Computed values

Br3IPdRb2 (Amm2, orthorhombic)
functional: GGA-PBEsol
arithmetic mean of the Voigt and Reuss shear moduli: 6.23 GPa
VRH-averaged elastic modulus E: 15.61 GPa
ω_max(Γ) of the simulation cell: 252.3 cm-1
ν_VRH: 0.252
isotropic aggregate VP: 2.163 km s⁻¹
isotropic aggregate VS: 1.245 km s⁻¹

B2 Mo0.5W0.5
functional: EAM (force field)
arithmetic mean of the Voigt and Reuss shear moduli: 137.4 GPa
VRH-averaged elastic modulus E: 356.9 GPa
mixing enthalpy (reference states: Mo and W, both in space group Im-3m): 12.64 meV/atom
ν_VRH: 0.299
isotropic aggregate VP: 5.723 km s⁻¹
isotropic aggregate VS: 3.067 km s⁻¹